Calculated properties

[r2SCAN] CuPdF6 (R-3): mean Bader effective charge QB of Cu = 1.55 e, mean Bader effective charge QB of Pd = 1.88 e, mean Bader effective charge QB of F = -0.57 e
[r2SCAN] Ca2Ir2ZnGa3 (Cm): DOS at the Fermi level = 0.48 per eV per atom
[r2SCAN+rVV10] NaLiGa2Cl8 (I-4m2): shortest Ga–Cl bond length = 2.17 angstrom, shortest Li–Cl bond length = 2.76 angstrom, shortest Na–Cl bond length = 2.79 angstrom
[r2SCAN] Cd2OS (P3m1): partial DOS of Cd 4d states at EF per eV and Cd atom = 0.002, partial DOS of O 2p states at EF per eV and O atom = 0.002, partial DOS of S 3p states at EF per eV and S atom = 0.036
[r2SCAN+rVV10] C9H7FO2S (P-1): conduction-band effective mass = 6.40 m_e
[r2SCAN] YMoON2 (P1): partial DOS of Y 4d states at EF per eV and Y atom = 0.087, partial DOS of Mo 4d states at EF per eV and Mo atom = 0.82, partial DOS of O 2p states at EF per eV and O atom = 0.067, partial DOS of N 2p states at EF per eV and N atom = 0.12
[r2SCAN+U shifted to the HSE06 gap] Ba6Mn5O16 (Cmce): static index of refraction (electronic only) = 2.17, high-frequency dielectric constant ε∞ = 4.70, refractive index at 589 nm = 2.25, static electronic birefringence = 0.086, birefringence Δn at 589 nm = 0.097, Vd = 19
[r2SCAN] CsC6 (P63/mmc): unscreened Drude plasma frequency ħω_p = 4.85 eV, minimum unscreened plasma energy over polarizations = 2.22 eV, position of the lowest plasmon resonance = 2.60 eV, above-plasmon transparency window width = 0.36 eV, −ε1/ε2 at 633 nm = 4.5, solar-weighted absorptance of an optically thick sample = 43 %
[r2SCAN] BaCuMgF7 (P21/c): EFG tensor eigenvalue Vzz for Ba = 5.72 ×10²¹ V/m², barium electric field gradient (EFG) asymmetry parameter = 0.78, unsigned quadrupole coupling constant (QCC) of Ba = 32.6 MHz, highest Ba NQR frequency = 17.9 MHz, EFG tensor eigenvalue Vzz for Cu = -2.05 ×10²¹ V/m², copper electric field gradient (EFG) asymmetry parameter = 0.08
[r2SCAN] Sc2Pd5Cu (Pbam): reflectance at 450 nm = 69 %, reflectance at 550 nm = 61 %, reflectance at 633 nm = 56 %, reflectance at 650 nm = 56 %
[r2SCAN+rVV10] Rb2LaYS4 (P2/m): electron DOS mass mde = 1.0 m_e, conduction-band effective DOS at 300 K = 2.7e+19 cm^-3, gap to the next-higher conduction band = 0.04 eV, mh = 1.2 m_e, hole DOS effective mass = 1.6 m_e, effective DOS Nv (T = 300 K) = 5.3e+19 cm^-3
[r2SCAN] UNiSb2 (P4/nmm): DOS at the Fermi level = 0.66 per eV per atom